According to PET-OMat-S (machine-learned potential), orthorhombic PbCdSn2Te2Se2 in Pmmm has a maximum zone-centre vibrational frequency of the computational cell of 129.3 cm-1.
According to PET-OMAD-S (machine-learned potential), tetragonal ordered Ta0.5Nb0.5S2 in I41md has a maximum zone-centre vibrational frequency of the computational cell of 441.7 cm-1.
At the MACE-MPA-0 (machine-learned potential) level, Pb8S2TeSe5 in I4/mmm shows a maximum zone-centre vibrational frequency of the computational cell of 203.8 cm-1 and a formation energy referenced to the P4/mmm phases of Pb4STe3 and Pb4SSe3 of 7.041 meV/atom.
At the PET-OMat-S+D3(BJ) (machine-learned potential) level, tetragonal Rb2SnBr5Cl in I4mm shows a maximum zone-centre vibrational frequency of the computational cell of 267.7 cm-1 and a formation energy referenced to the Fm-3m phases of Rb2SnBr6 and Rb2SnCl6 of 2.691 meV/atom.
According to PET-OMAD-S (machine-learned potential), monoclinic ZnCdTaN3 in C2/m has a maximum zone-centre vibrational frequency of the computational cell of 674.5 cm-1.
According to SevenNet-l3i5 (machine-learned potential), Pb5STe3Se in Imm2 has a maximum zone-centre vibrational frequency of the computational cell of 162.1 cm-1.
At the SevenNet-0 (machine-learned potential) level, orthorhombic Na2ZnCuF6 in Amm2 shows a maximum zone-centre vibrational frequency of the computational cell of 415.8 cm-1.
According to DFT (r2SCAN), monoclinic GeN3Br in P21/m has a maximum zone-centre vibrational frequency of the computational cell of 2268 cm-1.
According to DFT (PBEsol), orthorhombic Pt4Zn2CdAl in Amm2 has a maximum zone-centre vibrational frequency of the computational cell of 297.9 cm-1 and a formation energy referenced to the I4/mmm phases of Pt4Zn3Al and Pt4Cd3Al of 37.60 meV/atom.
According to PET-OMAD-S (machine-learned potential), monoclinic Y4SeS3Te2 in C2 has a maximum zone-centre vibrational frequency of the computational cell of 313.5 cm-1 and a formation energy referenced to the Immm phases of Y2Se2Te and Y2S2Te of 3.836 meV/atom.
At the PET-OMat-S (machine-learned potential) level, Y4Au6SiGe in Fmm2 shows a maximum zone-centre vibrational frequency of the computational cell of 319.7 cm-1.
According to PET-OMat-S (machine-learned potential), RuCo4In2Ga in I4mm has a maximum zone-centre vibrational frequency of the computational cell of 239.6 cm-1 and a formation energy referenced to the P4/mmm phases of RuCo4Ga3 and RuCo4In3 of 39.78 meV/atom.
At the MACE-MPA-0+D3(BJ) (machine-learned potential) level, monoclinic Hg2SnGeAs2P2 in C2 shows a maximum zone-centre vibrational frequency of the computational cell of 332.0 cm-1 and a formation energy referenced to the I-4 phases of Hg2SnGeAs4 and Hg2SnGeP4 of 5.287 meV/atom.
At the PET-OMat-S (machine-learned potential) level, tetragonal Cs2UI5Br in I4mm shows a maximum zone-centre vibrational frequency of the computational cell of 176.6 cm-1 and a formation energy referenced to the Fm-3m phases of Cs2UBr6 and Cs2UI6 of 1.225 meV/atom.
At the DFT (PBEsol) level, cubic Mg3ZnN in Pm-3m shows a maximum zone-centre vibrational frequency of the computational cell of 505.2 cm-1, a ν_VRH of 0.217, a longitudinal wave velocity of the polycrystalline aggregate of 6.619 km s⁻¹, a v_t (polycrystal) of 3.978 km s⁻¹ and a Debye temperature from elastic wave velocities of 527.0 K.
According to SG4, tetragonal BaSrSO in I-4m2 has a maximum zone-centre vibrational frequency of the computational cell of 362.2 cm-1.